DFT-PBEsol run on ScIn₂GaO₆ [P-6m2, #187] (remark: doubtful) finished: direction-averaged hole mass mh (harmonic mean) = 1.687 m_e
DFT-r2SCAN run on ordered Al₂Hf₀.₅Ti₀.₅O₅ [Amm2, #38] finished: direction-averaged hole mass mh (harmonic mean) = 1.066 m_e, ω_max(Γ) of the simulation cell = 878.5 cm⁻¹
DFT (LDA) run on AuAlS2 [P63/mmc] finished: direction-averaged hole mass mh (harmonic mean) = 0.604 m_e
DFT (LDA) run on ordered In₀.₅Ga₀.₅S₀.₅Se₀.₅ [Pmn2₁, #31] finished: direction-averaged hole mass mh (harmonic mean) = 0.385 m_e
TPSS run on Sc2InAlN4 [Cmmm] finished: direction-averaged hole mass mh (harmonic mean) = 0.298 m_e
DFT-r2SCAN run on K₂MoOBr₅ [I4mm, #107] finished: direction-averaged hole mass mh (harmonic mean) = 2.052 m_e, maximum local spin moment = 0.481 μ_B
EV93 run on PbSi₅C₆ [Pmm2, #25] (remark: doubtful) finished: direction-averaged hole mass mh (harmonic mean) = 0.744 m_e
DFT (LDA) run on ordered Sc₂S₂Te₀.₅Se₀.₅ [Imm2, #44] finished: direction-averaged hole mass mh (harmonic mean) = 2.316 m_e
DFT-r2SCAN run on beta-BaHfP₂O₈ (remark: doubtful) finished: direction-averaged hole mass mh (harmonic mean) = 2.058 m_e
DFT-r2SCAN run on Cs₂AuH [R-3m, #166] finished: direction-averaged hole mass mh (harmonic mean) = 0.707 m_e
r2SCAN+D4 run on SrCaBiSbO6 [R3] finished: direction-averaged hole mass mh (harmonic mean) = 1.372 m_e, ω_max(Γ) of the simulation cell = 684.7 cm⁻¹
DFT-PBEsol run on NaCa₂AsO [P4/mmm, #123] finished: direction-averaged hole mass mh (harmonic mean) = 0.182 m_e, isotropic shear modulus μ (Hill approximation) = 48.81 GPa, Young's modulus (Voigt–Reuss–Hill average) = 116.1 GPa, elastic stiffness coefficient c11 = 136.2 GPa, elastic stiffness coefficient c12 = 38.60 GPa
DFT-PBEsol run on HgInGaTe₄ [I-4, #82] finished: direction-averaged hole mass mh (harmonic mean) = 0.135 m_e, isotropic shear modulus μ (Hill approximation) = 16.55 GPa, Young's modulus (Voigt–Reuss–Hill average) = 41.80 GPa, elastic stiffness coefficient c11 = 43.78 GPa, elastic stiffness coefficient c12 = 23.82 GPa
optB88-vdW run on NaLaTe₂ [R-3m, #166] finished: direction-averaged hole mass mh (harmonic mean) = 0.869 m_e, isotropic shear modulus μ (Hill approximation) = 19.57 GPa, Young's modulus (Voigt–Reuss–Hill average) = 49.18 GPa, elastic stiffness coefficient c11 = 65.23 GPa, elastic stiffness coefficient c12 = 18.78 GPa
DFT-PBEsol run on ordered K₀.₅Rb₁.₅TlI₃ [C2, #5] (remark: doubtful) finished: direction-averaged hole mass mh (harmonic mean) = 0.937 m_e
DFT-r2SCAN run on magnesium thiogallate (MgGa₂S₄) [P-42m, #111] (remark: doubtful) finished: direction-averaged hole mass mh (harmonic mean) = 1.090 m_e
DFT-PBEsol run on LaRhTe [F-43m, #216] finished: direction-averaged hole mass mh (harmonic mean) = 0.212 m_e, isotropic shear modulus μ (Hill approximation) = 35.60 GPa, Young's modulus (Voigt–Reuss–Hill average) = 95.32 GPa, elastic stiffness coefficient c11 = 177.2 GPa, elastic stiffness coefficient c12 = 59.04 GPa
DFT (LDA) run on AlSnSe₃ [P-31m, #162] finished: direction-averaged hole mass mh (harmonic mean) = 0.612 m_e
TASK run on BeZn₂STe₂ [P6₃mc, #186] finished: direction-averaged hole mass mh (harmonic mean) = 0.351 m_e
r2SCAN+D3(BJ) run on HfZr₂SSe₅ [P3m1, #156] finished: direction-averaged hole mass mh (harmonic mean) = 0.289 m_e
rMGGAC run on BaAl2S2Se2 [Cccm] finished: direction-averaged hole mass mh (harmonic mean) = 0.829 m_e
mBEEF run on NaCu₂VSe₄ [P-42m, #111] (remark: doubtful) finished: direction-averaged hole mass mh (harmonic mean) = 0.707 m_e
DFT-PBEsol run on BeZn₄S₂Se₃ [R3m, #160] finished: direction-averaged hole mass mh (harmonic mean) = 0.331 m_e
DFT-r2SCAN run on Mg₂ThS₄ [Cmmm, #65] finished: direction-averaged hole mass mh (harmonic mean) = 0.848 m_e
DFT-PBEsol run on CdZn₂S₃ [P3m1, #156], +2.4% biaxial strain in the (11-20) plane finished: direction-averaged hole mass mh (harmonic mean) = 0.388 m_e, E_strained − E_unstrained = 8.833 meV atom⁻¹, half-trace of the in-plane stress tensor (compression negative) = 2.959 GPa
HSE06+D3(BJ) run on InAlS3 [C2/m] (remark: doubtful) finished: direction-averaged hole mass mh (harmonic mean) = 1.380 m_e
optB86b-vdW run on Sc₂InYN₄ [R-3m, #166] finished: direction-averaged hole mass mh (harmonic mean) = 0.417 m_e
r2SCAN+rVV10 run on ordered PbSe₀.₈Te₀.₂ [C2/m, #12] (remark: doubtful) finished: direction-averaged hole mass mh (harmonic mean) = 0.137 m_e
rMS-RPBEl run on CaZrP₂O₈ [C2/m, #12] (remark: doubtful) finished: direction-averaged hole mass mh (harmonic mean) = 5.264 m_e
optPBE-vdW run on RbLiMgTe2 [I-4m2] finished: direction-averaged hole mass mh (harmonic mean) = 0.839 m_e
DFT-r2SCAN run on LiCu₃O₂ [P2, #3] (remark: doubtful) finished: direction-averaged hole mass mh (harmonic mean) = 0.658 m_e
DFT-PBEsol run on HfSnGe₂O₈ [Cmmm, #65] finished: direction-averaged hole mass mh (harmonic mean) = 1.537 m_e, isotropic shear modulus μ (Hill approximation) = 109.2 GPa, Young's modulus (Voigt–Reuss–Hill average) = 280.7 GPa, Poisson's ratio (Hill) = 0.285, longitudinal acoustic velocity (polycrystalline average) = 7.082 km s⁻¹